DFT results

With r2SCAN+rVV10, we obtain for the barium zirconate (0001) surface (R-3) an E_vac − E_VBM of 2.94 eV. With VASP (PBEsol with hybrid band edges), we obtain for Na-doped SnS (10^19.5 cm⁻³) grown at 350 °C with an anion share of 1 (remark: in holes, at the solubility limit) a log10 of the doping limit in cm⁻³ of 19.86. Calculations on NbOCl2F (P-421m) with r2SCAN+rVV10 yield a calculated band-gap energy of 3.35 eV. Calculations on the H_i defect in hexagonal rhenium diboride with r²SCAN yield a binding energy of a single interstitial H atom of -1.09 eV, a volume change on inserting one H atom of 2.6 Å³ and a H-induced change in net cell magnetic moment (one atom added) of 0.00 Bohr magnetons. Calculations on ErNi2As2 (I4/mmm) with r²SCAN yield a density of 9.25 g/cm^3, a signed distance to the hull of all other phases (positive above) of 78 meV per atom and a DOS at EF of 0.31 per eV per atom. Calculations on F on the Si face of 3C-SiC(111) at −0.5% strain with GGA-PBEsol yield a grafting energy of -1.12 eV per site. With G0W0@HSE06, we obtain for tetragonal rutile tin dioxide (start: HSE06) a smallest direct quasiparticle gap from G0W0 on top of HSE06 of 3.90 eV and an excess of the smallest direct quasiparticle bandgap over the fundamental one in one-shot GW from HSE06 of 0.00 eV. Measurements on SnO2 (P42/mnm) find a band gap of 3.7 eV (rutile, 0 K). Calculations on the RhCu2Be2 (001) surface (I4/mmm) with RPBE yield a H adsorption energy (RPBE) of 0.07 eV, a N adsorption energy (RPBE) of -0.01 eV and a ΔE_H* − ΔE_N* (RPBE) of 0.09 eV. With r²SCAN, we obtain for Sc2Pt2Hg (P4mm) a calculated band-gap energy of 0.00 eV. Calculations on CsIr2Si2 (Fddd) with r²SCAN yield an enthalpy of formation of -0.40 eV per atom. Calculations on Ta2AsSe2 (R3m) with r2SCAN+D4 yield a sliding energy barrier of 1.11 meV Å⁻² and a sliding energy barrier (higher value if there are two interlayer gaps) of 1.11 meV Å⁻². With HSE (33% exact exchange) defect energies in mass action, we obtain for GaAs, doped with 10^17.9 cm⁻³ Ge, grown at 1000 °C with anion share 0 a log10 of the free hole concentration p in cm⁻³ of 17.71 and a dopant supersaturation of -0.976 eV. With r2SCAN+D4, we obtain for zirconium silicon telluride (P4/nmm) an E_exf per unit area of 21.1 meV Å⁻² and an exfoliation energy excluding the vdW contribution of 8.3 meV Å⁻². With RPBE energies in a Boltzmann average over cells with 0 to 3 CO, we obtain for Pd3Pt-covered Rh(111) subjected to −1.7% strain at T = 50 °C an adsorbed CO coverage of 0.25 ML. Calculations on ZnTe with 20% MgTe, doped with 10^15.8 cm⁻³ Li, grown at 700 °C with anion share 1 with VASP (PBEsol with hybrid band edges) yield a log10 of the free hole concentration p in cm⁻³ of 16.09, a log₁₀ of the concentration of compensating charges in cm⁻³ of 13.9 and a dopant supersaturation of -0.952 eV. Calculations on Ba2YTaO6 (Fm-3m) with r²SCAN yield a modulus of rigidity of 88 GPa and a tensile modulus of 220 GPa.